Computed values

DFT (r2SCAN) predicts that interstitial Li in Ga3AlP4 [P-43m] (an ordered alloy) has a Bader charge on Li for defect charge state q = +1 of 0.86 e. r²SCAN+rVV10 gives Li on Al's site in AlSb [F-43m] a Bader charge on Li for defect charge state q = -2 of 0.84 e.